r²SCAN+rVV10 run on Br15PtZr6 [Im-3m] finished: calculated Eg^SOC = 0.00 eV
HSE06 hybrid DFT run on Ba6Nb10O51Si8Ti2 [P1] finished: calculated Eg^SOC = 4.32 eV
r2SCAN meta-GGA run on N4Ta2Zr [Cmcm] finished: calculated Eg^SOC = 0.00 eV
r2SCAN meta-GGA run on Heusler MnRu2Sb finished: calculated Eg^SOC = 0.00 eV
r2SCAN meta-GGA run on LiCePa2Se4 [P2/m] finished: calculated Eg^SOC = 0.00 eV
r2SCAN meta-GGA run on Pt3Sn2Sb [Cmcm] finished: calculated Eg^SOC = 0.00 eV
HSE06 hybrid DFT run on Sc3SeTe3 [I4132] finished: calculated Eg^SOC = 0.00 eV
r2SCAN meta-GGA run on Ba2BiCu4Sb3 [P-4m2] finished: calculated Eg^SOC = 0.00 eV
r2SCAN meta-GGA run on Ba2Sn2Zn [C2/m] finished: calculated Eg^SOC = 0.00 eV
r2SCAN meta-GGA run on Na4Pu3RhS8 [R-3m] finished: calculated Eg^SOC = 0.09 eV
r2SCAN meta-GGA run on Hf2NiZn [P4/mmm] finished: calculated Eg^SOC = 0.00 eV
HSE06 hybrid DFT run on N3W2 [P63/mmc] finished: calculated Eg^SOC = 0.00 eV